DFT results

FeNi12OsZn2 [P4/mmm, #123]
functional: DFT-r2SCAN
energy of formation: -0.06 eV/atom

Na2HI [P3121], no spin
functional: r²SCAN+rVV10
volume: 25.7 Å³/atom

Er10ZrCoNi7Bi11 [P1, #1]
functional: r²SCAN+rVV10
shear modulus: 52 GPa

H2SiCO(21-30) [P-62m, #189]
functional: r²SCAN+rVV10
surface energy: 0.12 J/m2